Calculated properties

According to RPBE//rev-vdW-DF2, H2 adsorbed on Mo(110) precovered with 2.3 acac per nm² (1.75 nm² cell, acac: acetylacetonate) (remark: the same calculation in rev-vdW-DF2 missed its lab check on clean surfaces; the layer has a lower arrangement that the search missed) has an adsorption energy (negative if bound) of -0.07 eV. According to binary-encounter-Bethe (BEB) theory on G0W0 levels//ωB97X-D3(BJ), gaseous GeMe3(NEtMe) (name: (ethylmethylamino)trimethylgermane) (remark: this method missed its lab check) has a peak total electron-impact ionization cross section of 25.2 Å². At the harmonic transition-state theory on optB88-vdW//rev-vdW-DF2 level, the reaction PF2O* → PFO* + F* on Pt(111) (remark: the same calculation in rev-vdW-DF2 missed its lab check on barriers) shows a log10 of the forward rate constant in s⁻¹ (200 °C) of -4.8, a log10 of the forward rate constant in s⁻¹ (300 °C) of -1.8, a log10 of the forward rate constant in s⁻¹ (400 °C) of 0.4 and a log10 of the backward rate constant in s⁻¹ (300 °C, per site at unit coverages) of 7.3. According to PBEsol, (Sc, Mo):ZrO2, antipolar orthorhombic Pbca, Sc/(all cations) = 12.5%, Mo/(all cations) = 6.25% (fully relaxed, single Zr26Sc4Mo2O64 SQS) (remark: not checked against measurements) has an energy relative to the polar Pca21 phase of -2.3 meV per formula unit. At the r2SCAN+rVV10 level, Ti-doped polar orthorhombic Hf0.75Zr0.25O2 (Pca2₁) with Ti on 6.25% of cation sites (zero stress, single Hf23Zr7Ti2O64 SQS, single domain, axis 1 ∥ long axis, axis 3 ∥ P (fluorite reference)) (remark: not checked against measurements) shows an elastic constant C11 of 368 GPa, an elastic constant C22 of 402 GPa, an elastic constant C33 of 392 GPa, an elastic constant C23 of 125 GPa, an elastic constant C13 of 100 GPa and an elastic constant C12 of 137 GPa. At the r2SCAN+rVV10 level, the reaction Si-O + H2 → Si-H + H-O of one molecule with one Si-O bond in densified amorphous SiO2 network (after reaction at a typical 1.63 Å bond between the Si under attack (4 O neighbors) and the leaving O (2 Si neighbors, bond angle 131°)) (remark: the glass is a bond-switching model) shows a Bader charge of the attacked Si of 3.12 e, a Bader charge of the leaving O of -1.50 e, a Bader charge of the molecule's attacking H of -0.65 e and a Bader charge of the transferred H of 0.68 e. At the HSE06 level, C on O's site next to Sc on Hf's site in monoclinic HfO2 (space group P21/c) (charge +2, spin 1/2, on the O site with 3 Hf at a mean 2.08 Å, about C1 symmetry, nucleus: O with 1 C at 1.37 Å, 1 Hf at 2.17 Å and 1 Sc at 2.24 Å, 1.37 Å from the atom with the most spin) shows a net p spin on the atom (in its PAW sphere) of 0.092 electrons. According to HSE06, a complex of Be replacing Si and F replacing C in 4H-SiC (lowest-energy configuration for each charge state) (remark: not checked against measurements) has a lowest principal value of the elastic dipole (positive if it expands the crystal) (charge -1, Fermi level at the valence band top) of -12.5 eV, a middle principal value of the elastic dipole (positive if it expands the crystal) (charge -1, Fermi level at the valence band top) of 5.2 eV and a highest principal value of the elastic dipole (positive if it expands the crystal) (charge -1, Fermi level at the valence band top) of 16.5 eV. According to HSE06, Cl replacing Te in zinc-blende CdTe (space group F-43m, #216) (lowest-energy configuration for each charge state) (remark: not checked against measurements) has an isotropic principal value of the elastic dipole (positive if it expands the crystal) (charge +1, Fermi level at the valence band top) of 0.1 eV. According to r2SCAN ΔSCF, a complex of N replacing O and P replacing Ge in α-quartz GeO2 (charge 0, atom: P with 1 N at 1.54 Å and 3 O at 1.58 to 1.59 Å, part of the defect) (remark: such values missed their lab check, which had only other elements) has a core-level P 2p binding-energy shift (relative to P on Ge's site at charge +1) of -2.06 eV, an initial-state part of the P 2p shift (relative to P on Ge's site at charge +1) of -1.84 eV and a final-state (screening) part of the P 2p shift (relative to P on Ge's site at charge +1) of -0.22 eV. At the HSE06 level, a complex of Si replacing Hf and Ta replacing Hf in ordered Hf0.5Zr0.5O2 (space group Pc, #7) (polar orthorhombic phase, Hf and Zr in alternate (001) planes, charge 0, spin 1/2, about C1 symmetry, nucleus: Hf with 7 O at 2.03 to 2.29 Å, 3.74 Å from the atom with the most spin) (remark: hardly checked against measurements for such a metal; this charge is never the stable one; the isotropic part lacks core polarization) shows a principal ¹⁷⁷Hf hyperfine value (smallest in size) of 1.38 MHz, a principal ¹⁷⁷Hf hyperfine value (middle in size) of 1.61 MHz and a principal ¹⁷⁷Hf hyperfine value (largest in size) of 2.65 MHz. At the rev-vdW-DF2 level, an ordered monolayer of the carboxylic acid C11H5F17O2 (R-COOH → RCOO* + ½ H2, R = 1H,1H,2H,2H-perfluorodecyl) on pristine Au(111) (remark: this kind of calculation missed its lab check; without the herringbone reconstruction) shows a packing density with the lowest energy per molecule (out of 2.29, 2.75 and 3.43) of 3.43 molecules/nm².